Calculated properties

| Crystal | System | Theory | Remark | Activation energy for reaction out of the adsorbed state from the Arrhenius equation at 250 °C [eV] | log10 of the attempt frequency for reaction from the adsorbed state in s⁻¹ at 250 °C | log10 of the rate constant from the adsorbed state in s⁻¹ at 250 °C | Decadic logarithm of the reverse reaction rate constant, k in s⁻¹, at 250 °C | log10 γ (γ = reaction probability per collision) at 250 °C |
|---|---|---|---|---|---|---|---|---|
| bare Cu(111) surface | reaction [C6H5O]* + HfCl4 → Cl* + [C6H5O]HfCl3 at a full inhibitor layer of phenol (bound by phenol → C6H5O* + ½ H2; 4.7 per nm²), 1.48 nm² cell, gas at 10 Pa | transition-state theory on r²SCAN+rVV10 | not checked against measurements; a lower path may exist; from a constrained structure, not a true saddle; the top may be a constrained point on the way into the layer; with estimated vibrations | 0.94 | 13.1 | 4.0 | -3.2 | -9.8 |